Simulation summary

| crystal | case | method | remark | result |
|---|---|---|---|---|
| non-crystalline Si<sub>3</sub>N<sub>4</sub> with 4.3 surface NH<sub>2</sub> and 4.3 surface NH per square nanometer | reaction MeSO3H → CH3SO3* + H* (MeSO3H = methanesulfonic acid), lateral cell area 1.16 nm², under 10 Pa of gas | transition-state theory on ωB97M-V//r2SCAN+rVV10 | r2SCAN+rVV10 missed its lab check on sticking probabilities; its edge-sharing tetrahedra may be unusually reactive; no saddle was found; one patch of a glass that a learned potential made; the slab has a lower form | log10 of the forward rate per site in s⁻¹, ignoring the reverse reaction (250 °C) 4.4 |
| SiOCH model surface of methylated a-SiO<sub>2</sub> (2.8 Si-CH<sub>3</sub>/nm², 1.4 OH/nm²) | reaction O-H* + IiPr → O* and (IiPr·H)* (IiPr = 1,3-diisopropylimidazol-2-ylidene), lateral cell area 1.45 nm², under 10 Pa of gas | transition-state theory on ωB97M-V//r2SCAN+rVV10 | r2SCAN+rVV10 missed its lab check on sticking probabilities; no saddle was found; one patch of a glass that a learned potential made; the slab may have a lower form | log10 of the forward rate per site in s⁻¹, ignoring the reverse reaction (250 °C) 4.3 |
| clean W(110) | reaction HfCp2Me2 → Hf(C5H5)2Me* + Me* (HfCp2Me2 = bis(cyclopentadienyl)dimethylhafnium) at a full inhibitor layer of bis(dimethylamino)dimethylsilane (bound by SiMe2(NMe2)2 → SiC4H12N* + C2H6N*; 1.3 per nm²), less one molecule per cell,, lateral cell area 1.48 nm², under 10 Pa of gas | transition-state theory on r2SCAN+rVV10 | not checked against measurements; with estimated vibrations | log10 of the forward rate per site in s⁻¹, ignoring the reverse reaction (250 °C) 4.1 |
| amorphous TiO2 with 4.1 OH per nm² | reaction pyridine → C5H5N(H)* (in which the surface's O-H bond parts, with what it took from the surface in brackets), 1.46 nm² cell, gas at 10 Pa | transition-state theory on HSE06-D3(BJ)//r2SCAN+rVV10 | r2SCAN+rVV10 missed its lab check on sticking probabilities; no saddle was found; one patch of a glass that a learned potential made | log10 of the forward rate per site in s⁻¹, ignoring the reverse reaction (250 °C) 4.4 |
| clean Cu(111) | reaction [C5H7O2]* + Zr(NMe2)4 → NMe2* + [C5H7O2]Zr(NMe2)3* (Zr(NMe2)4 = tetrakis(dimethylamido)zirconium) at a full inhibitor layer of acetylacetone (enol) (bound by Hacac → C5H7O2* + ½ H2; 2.7 per nm²), less one molecule per cell,, lateral cell area 1.48 nm², under 10 Pa of gas | transition-state theory on optB88-vdW//r2SCAN+rVV10 | not checked against measurements; from a constrained structure, not a true saddle; with estimated vibrations | log10 of the forward rate per site in s⁻¹, ignoring the reverse reaction (250 °C) 4.1 |
| hydroxylated monoclinic ZrO2(-111), with 4.5 bridging OH per nm² | reaction butanal → C4H8O* (in which its C bonds to the surface's O), 1.33 nm² cell, gas at 10 Pa | transition-state theory on optB88-vdW//r2SCAN+rVV10 | r2SCAN+rVV10 missed its lab check on sticking probabilities; a higher saddle may lie on the way; includes a rearrangement of the surface; no saddle was found | log10 of the forward rate per site in s⁻¹, ignoring the reverse reaction (250 °C) 4.4 |
| clean Mo(110) | reaction MoO2Cl2 → MoO2Cl* + Cl* at a full inhibitor layer of benzotriazole (bound by benzotriazole → C6H5N3*; 2.0 per nm²), lateral cell area 1.54 nm², under 10 Pa of gas | transition-state theory on rev-vdW-DF2//r2SCAN+rVV10 | not checked against measurements; the inhibitors move aside, over an unknown barrier; with estimated vibrations | log10 of the forward rate per site in s⁻¹, ignoring the reverse reaction (400 °C) 4.2 |
| model native oxide of Mo: a-MoO<sub>3</sub>, 4.1 OH nm⁻² | reaction pyridine → C5H5N(H)* (in which the surface's O-H bond parts, with what it took from the surface in brackets), lateral cell area 1.46 nm², under 10 Pa of gas | transition-state theory on optB88-vdW//r2SCAN+rVV10 | r2SCAN+rVV10 missed its lab check on sticking probabilities; no saddle was found; one patch of a glass that a learned potential made | log10 of the forward rate per site in s⁻¹, ignoring the reverse reaction (250 °C) 4.4 |
| clean Ru(0001) | reaction MoO2Cl2 → MoOCl2* + O* at a full inhibitor layer of trimethoxy(propyl)silane (bound by Si(nPr)(OMe)3 → SiC6H15O3* + ½ H2; 1.9 per nm²), lateral cell area 1.57 nm², under 10 Pa of gas | transition-state theory on r2SCAN+rVV10 | not checked against measurements; from a constrained structure, not a true saddle; the adsorbed precursor is ionized, so this holds only at about one per cell; the inhibitors move aside, over an unknown barrier; the top may be a constrained point on the way into the layer; with estimated vibrations | log10 of the forward rate per site in s⁻¹, ignoring the reverse reaction (400 °C) 4.2 |
| OH-terminated amorphous Al<sub>2</sub>O<sub>3</sub> (7.2 OH nm⁻²) | reaction O-H* + IMe → O* and (IMe·H)* (IMe = 1,3-dimethylimidazol-2-ylidene), lateral cell area 1.11 nm², under 10 Pa of gas | transition-state theory on HSE06-D3(BJ)//r2SCAN+rVV10 | r2SCAN+rVV10 missed its lab check on sticking probabilities; no saddle was found; one patch of a glass that a learned potential made; the slab has a lower form | log10 of the forward rate per site in s⁻¹, ignoring the reverse reaction (250 °C) 4.4 |
| disordered RuO<sub>2</sub> on Ru(0001) with an OH density of 3.8 nm⁻² (ruthenium native-oxide model) | reaction MoCl5 → MoCl4* + Cl* at a full inhibitor layer of bis(dimethylamino)dimethylsilane (bound by SiMe2(NMe2)2 + H* → SiC4H12N* + C2H7N; 1.9 per nm²), lateral cell area 1.57 nm², under 10 Pa of gas | transition-state theory on rev-vdW-DF2//r2SCAN+rVV10 | not checked against measurements; from a constrained structure, not a true saddle; its electronic state is in doubt; one patch of a glass that a learned potential made; other bonds change too; the adsorbed precursor is ionized, so this holds only at about one per cell; with estimated vibrations | log10 of the forward rate per site in s⁻¹, ignoring the reverse reaction (400 °C) 4.1 |
| OH-terminated amorphous HfO<sub>2</sub> (6.7 OH nm⁻²) | reaction Hf(NMe2)4 → HfC8H24N4(H)* (in which the surface's O-H bond parts, with what it took from the surface in brackets; Hf(NMe2)4 = tetrakis(dimethylamido)hafnium) at a full inhibitor layer of 1,2,4-triazole (bound by triazole + OH* → C2H2N3* + H2O; 4.2 per nm²), less one molecule per cell,, lateral cell area 1.19 nm², under 10 Pa of gas | transition-state theory on ωB97M-V//r2SCAN+rVV10 | not checked against measurements; one patch of a glass that a learned potential made; with estimated vibrations | log10 of the forward rate per site in s⁻¹, ignoring the reverse reaction (250 °C) 4.1 |
| bare (100) face of TiN | reaction Ru(tmm)(CO)3 → Ru(tmm)(CO)2* + CO* (Ru(tmm)(CO)3 = tricarbonyl(trimethylenemethane)ruthenium) at a full inhibitor layer of 1-hexyne (bound by BuCCH → C6H9* + ½ H2; 5.6 per nm²), less one molecule per cell,, lateral cell area 1.78 nm², under 10 Pa of gas | transition-state theory on optB88-vdW//r2SCAN+rVV10 | not checked against measurements; a higher saddle may lie on the way; no saddle was found; the products lie above the transition state; with estimated vibrations | log10 of the forward rate per site in s⁻¹, ignoring the reverse reaction (250 °C) 1.2 |
| OH-terminated amorphous Ta<sub>2</sub>O<sub>5</sub> (4.7 OH nm⁻²) | reaction Ru(EtCp)(NC4H4) → RuC11H13N(H)* (in which the surface's O-H bond parts, with what it took from the surface in brackets; Ru(EtCp)(NC4H4) = (ethylcyclopentadienyl)(pyrrolyl)ruthenium), lateral cell area 1.27 nm², under 10 Pa of gas | transition-state theory on HSE06-D3(BJ)//r2SCAN+rVV10 | r2SCAN+rVV10 missed its lab check on sticking probabilities; no saddle was found; one patch of a glass that a learned potential made; the path is probably at a poor site; the slab has a lower form | log10 of the forward rate per site in s⁻¹, ignoring the reverse reaction (250 °C) 4.2 |